Computed values

orthorhombic ordered ZrIn₀.₅Al₀.₂₅Ga₀.₂₅ in Cmmm (superlattice period 1 + 1) was studied in r²SCAN, where its mean distance from Ga to its 12 nearest neighbours equals 3.072 Å.